Computed values

Compound & Symmetry & Case & Functional & Remark & Result \\
\hline
HfO2 on Si(001) & - & O atom (bonded to 3 Hf at 1.99 to 2.32 Å; 3.3 Å from the defect's centre; 3.0 Å into the amorphous HfO2 from the interface) at an O vacancy (charge +2; 4.2 Å into the amorphous HfO2 from the interface) in a stack & PBEsol ΔSCF on HSE06 geometries & atoms' shifts narrowly missed their lab check; one small model of the interface; includes a wider rearrangement of the stack; atoms move off their sites; the defect has rebonded away from its first site; not converged with the cell's size & core-level shift (CLS) of O 1s from its mean binding energy inside the pristine (defect-free) amorphous HfO$_{2}$ 0.81 eV; initial-state part of ΔE$_{B}$(O 1s) w.r.t. the mean E$_{B}$ of interior sites in amorphous HfO$_{2}$ with the defect absent 0.93 eV; core-hole relaxation contribution to the O 1s chemical shift vs. the defect-free a-HfO$_{2}$ interior average -0.12 eV \\
Ir(acac)(CO)2 adsorbed on Si-terminated IrSi(011) (axes b < a < c) precovered with 6.4 Cl per nm² & - & 1.57 nm² cell, acac: acetylacetonate & RPBE//rev-vdW-DF2 & the same calculation in rev-vdW-DF2 missed its lab check on clean surfaces; the surface itself rearranges; the layer rearranges into a higher form than its reference, and a lower one may exist & adsorption energy E$_{ads}$ (negative = bound) 1.80 eV; ΔE$_{ads}$ relative to the clean surface (positive = weaker adsorption) 2.47 eV \\
threefold-coordinated Si atom bonded to two Si and one O, close to the SiO$_{2}$/Si(001) interface & - & 1.2 Å into the Si from interface 1, total charge 0, reaction: Si• + H2 → Si-H + H & HISS + transition-state theory with a kT/h prefactor & one path at one site in one model; the released atom ends up bonded, not free; the same calculation in HSE06 missed its lab check & log10 k$_{f}$ (k$_{f}$ in s⁻¹, ZPE-corrected) at 125 °C 3.3; log10 k$_{f}$ (k$_{f}$ in s⁻¹, ZPE-corrected) at 400 °C 7.4; log10(k$_{rev}$/s⁻¹) with zero-point energy correction at 125 °C -2.5; log10(k$_{rev}$/s⁻¹) with zero-point energy correction at 400 °C 4.0 \\
amorphous Al$_{2}$O$_{3}$ surface with an OH density of 7.2 nm⁻² & - & reaction O-H* + HfCl4 → O-HfCl3* + HCl at a full inhibitor layer of ethanol (bound by EtOH + OH* → C2H5O* + H2O; 5.4 per nm²), less one molecule per cell,, 1.11 nm² cell & optB88-vdW//r2SCAN+rVV10 & not checked against measurements; one patch of a glass that a learned potential made; the slab has a lower form & transition-state energy relative to the separated reactants -0.56 eV; transition-state energy relative to the adsorbed state 0.98 eV; ΔE$_{TS}$, inhibited minus uninhibited surface, each at its best site 0.96 eV; ΔE$_{rxn}$ (separated reactants → adsorbed products) -0.65 eV; net reaction energy with reactants and products at infinite separation -0.83 eV \\
wurtzite AlN & - & C$_\text{N}$, neutral, 1 unpaired electron, averaged over directions & PBEsol (partly with r2SCAN force constants) + T-matrix and Boltzmann transport & the same calculation in r2SCAN missed its lab check; leaves out scattering by the defect's spin or reorientation; from a small supercell, whose images affect the defect strongly; rough, as a distortion around the defect is nearly unstable; the force constants are rough; sensitive to a small gap between the defect's levels & phonon thermal conductivity at 300 K and a defect density of 1 × 10¹⁷ cm⁻³ 305 W/m·K; lattice thermal conductivity (LTC) with 1 × 10^18 defects/cm^3 at T = 300 K 277 W/m·K; κ$_{ph}$ (T = 300 K, n$_{def}$ = 1 × 10¹⁹ cm⁻³) 210 W/m·K; lattice thermal conductivity (LTC) with 1 × 10^20 defects/cm^3 at T = 300 K 98.5 W/m·K; phononic thermal conductivity at 300 K with 1 × 10²¹ defects per cubic centimetre 21.0 W/m·K \\
formation of adsorbed EtCp and SiH from adsorbed cyclo[C(CH$_{2}$CH$_{3}$)(SiH)CHCHCHCH] on CsCl-type RuSi(110) terminated by both ruthenium and silicon & - & - & rev-vdW-DF2 & not checked against measurements & ΔE$_{rxn}$ (species adsorbed separately) 0.26 eV \\
rutile TiO$_{2}$ & P4$_{2}$/mnm, tetragonal & Ag$_\text{Ti}$, net spin 0 μB at charge +1 and 1 μB at charge 0 & r2SCAN + one-dimensional multiphonon theory with HSE06 coupling & the same atoms are lower as another defect; depends on the cell's size; from an extrapolated curve; other routes probably dominate; such values missed their lab check badly, and real capture can be far faster & electron capture cross-section σ$_{n}$ at 300 K via direct multiphonon emission, defect charge q = +1 before capture 1.4e-20 cm² \\
tetragonal (P42/nmc) ZrO2 with S on 3.12% of the anion sites & - & stress-free, Zr32O62S2 cell & r2SCAN+rVV10 & the tetragonal cell is distorted, and is tetragonal only on average & ρ 5.945 g/cm3; effective polar phonon frequency 199 cm-1 \\
the aqueous conversion of [La(C2H4O7P2)(H2O)5]⁻ (distorted dodecahedral, singlet, ligand bound by 3 phosphoryl O, protonated at alcohol O) to [La(C2H5O7P2)(OH)(H2O)6]⁻ (capped square antiprismatic, singlet, ligand bound by 2 phosphoryl O, protonated at alcohol O and phosphoryl O) & - & balanced by liquid water; ligand, in any protonation state: 1-hydroxyethane-1,1-diphosphonate & r2SCAN-D4/SMD//B3LYP-D4 with no outer waters & not checked against measurements & ΔG⦵ at 25 °C 18.5 kJ mol⁻¹ \\
Si(100)-(2×1), with one H on each dimer atom & - & GeCl4 adsorbed, 1.18 nm² cell & r2SCAN+rVV10 & - & change in the cell's dipole moment on adsorption (positive if its positive end points outward) 0.00 e Å; ΔZPE for adsorption 0.01 eV; molar entropy of adsorption (harmonic) at 250 °C and 1 bar -149 J/(mol K) \\
non-crystalline In–Ga–Zn oxide with [In]:[Ga]:[Zn] = 2:2:1 & - & O atom (bonded to 2 In and 1 Ga at 1.86 to 2.12 Å), defect-free, quenched sample 1 & r2SCAN with semicore states & such values missed their lab check; a learned potential made the glass & electric quadrupole coupling constant C_Q of the O-17 nucleus 5.51 MHz \\
amorphous HfO$_{2}$ surface with an OH density of 6.7 nm⁻² & - & reaction Hf(NEtMe)4 → HfC12H32N4(H)* (in which the surface's O-H bond parts, with what it took from the surface in brackets; Hf(NEtMe)4 = tetrakis(ethylmethylamido)hafnium) at a full inhibitor layer of trimethoxy(propyl)silane (bound by Si(nPr)(OMe)3 + H* → SiC5H13O2* + CH4O; 2.5 per nm²), less one molecule per cell,, 1.19 nm² cell & ωB97M-V//r2SCAN+rVV10 & not checked against measurements; one patch of a glass that a learned potential made & transition-state energy relative to the separated reactants -0.76 eV; ΔE$_{TS}$, inhibited minus uninhibited surface, each at its best site 0.89 eV; ΔE$_{rxn}$ (separated reactants → adsorbed products) -1.06 eV \\
SiBr$_{4}$(ads) on clean Mo(110) & - & coverage 0.89 per nm², reacted: split into SiBr (on Mo) and 3 × Br (on Mo), 3 Br-Si bonds opened & r2SCAN+rVV10 & - & adsorption energy contribution from nonlocal vdW correlation -0.80 eV \\
reaction IrH(PF3)4(g) + 5/2 [AlCl3]2(g) + 13 H2(g) → IrAl(s) + 4 AlF3(g) + 15 HCl(g) + 4 PH3(g) & - & - & rev-vdW-DF2 & this method missed its lab check, putting depositions too far uphill & ΔE$_{rxn}$ (electronic) 9.03 eV; reaction free energy at 200 °C with each gas at 1 bar 3.17 eV; reaction free energy at 300 °C with each gas at 1 bar 1.97 eV; reaction free energy at 400 °C with each gas at 1 bar 0.81 eV \\
RuZn3 & I4/mmm & - & optB88-vdW//rev-vdW-DF2 & not checked against measurements & E$_{f}$ -0.13 eV/atom \\
interstitial O in amorphous In-Zn oxide (In:Zn = 5:1) & - & at a site where it rests at charge 0 as a peroxide ion, with O bonded to Zn at 1.95 Å, In at 2.36 Å, and O bonded to Zn at 2.12 Å, In at 2.15 Å & HSE06 & a learned potential made the glass; not checked against measurements, and a related check on crystals missed; a single hole may be bound too weakly; one site in one model & acceptor level (0/-1) below E$_{c}$ -0.41 eV; double acceptor level (-1/-2) below E$_{c}$ 1.01 eV; acceptor level (0/-1) above E$_{v}$ 2.32 eV; double acceptor level (-1/-2) above E$_{v}$ 0.90 eV \\
O at the Rh(111)/TiN(111) coincidence interface with N-terminated TiN & - & one solute atom per 1.00 nm², matched at 16:13 surface cells, rotated by 13.9°, TiN strained by -0.4% and -0.4% & RPBE & the same calculation in r2SCAN missed its lab check; an idealized interface, with no sites tried inside the TiN & Rice-Wang change in cleavage work per impurity atom (negative when embrittling), impurity left on the Rh side of the cleaved interface -1.95 eV \\
dissociation of adsorbed Ir(C$_{2}$H$_{4}$) into Ir* and C$_{2}$H$_{4}$* on Ir(111) & - & - & rev-vdW-DF2 & - & TS Ir···C distance (bond cleavage) 2.36 Å; ν‡ (magnitude of the imaginary frequency, fixed slab) 79 cm-1; net Bader charge of the adsorbate at the transition state -0.05 e; zero-point vibrational energy correction to the forward reaction barrier -0.04 eV \\
SiCl$_{3}$CH$_{3}$* -> SiCl$_{2}$CH$_{3}$* + Cl* on PtSi(011) with Si termination, in the b < a < c setting & - & - & rev-vdW-DF2 & this method missed its lab check & activation barrier relative to the adsorbed reactant 0.66 eV; saddle-point energy with respect to the gaseous reactant 0.26 eV \\
gaseous FeCl2(CO)3 & - & name: tricarbonyldichloroiron & binary-encounter-Bethe (BEB) theory on Hartree-Fock orbitals with an ωB97M-V threshold & not checked against measurements; Hartree-Fock's electronic state may differ from DFT's; a ground state's spin is unsure & maximum total EI cross section 16.4 Å²; electron ionization (EI) cross-section peak energy 86 eV \\
H$_{2}$O* + O* → 2 OH* on the Ni/Si-terminated NiSi(111) surface & - & - & harmonic transition-state theory on rev-vdW-DF2 & this method missed its lab check on barriers & base-10 logarithm of the per-site reverse rate constant in s⁻¹ at 300 °C and unit coverages 4.2 \\
α-cristobalite SiO2(101) with 4.9 single silanols per nm² & - & W atom (in C10H24N3W; bonded to 3 N, and to O of the surface) of the adsorbed product of the step O-H* + W(NtBu)2(NMe2)2 → O-W(NtBu)2(NMe2)* + HNMe2, coverage 0.61 per nm² & r2SCAN ΔSCF on r2SCAN+rVV10 geometries & not checked against measurements; the product may have lower forms; less sure for a transition metal in a compound & core-level W 4f7/2 binding-energy shift (relative to W bonded to 4 N in gaseous W(NtBu)2(NMe2)2) 0.90 eV; initial-state part of the W 4f7/2 shift (relative to W bonded to 4 N in gaseous W(NtBu)2(NMe2)2) 1.35 eV; final-state (screening) part of the W 4f7/2 shift (relative to W bonded to 4 N in gaseous W(NtBu)2(NMe2)2) -0.45 eV \\
WOCl$_{2}$(a) → WOCl(a) + Cl(a) on the Si-terminated (112) face of the tetragonal polymorph of WSi$_{2}$ & - & - & r2SCAN+rVV10//rev-vdW-DF2 & the same calculation in rev-vdW-DF2 missed its lab check & activation barrier relative to the adsorbed reactant 0.10 eV \\
breakdown of CCCCC already adsorbed on Al/Co-terminated CoAl(110) into CCCC* and adsorbed C & - & - & harmonic transition-state theory on optB88-vdW//rev-vdW-DF2 & the same calculation in rev-vdW-DF2 missed its lab check on barriers & log₁₀ of the forward rate constant k$_{f}$ (s⁻¹) at 200 °C -2.4; log₁₀ of the forward rate constant k$_{f}$ (s⁻¹) at 300 °C 0.3; log₁₀ of the forward rate constant k$_{f}$ (s⁻¹) at 400 °C 2.2; base-10 logarithm of the per-site reverse rate constant in s⁻¹ at 300 °C and unit coverages -0.5 \\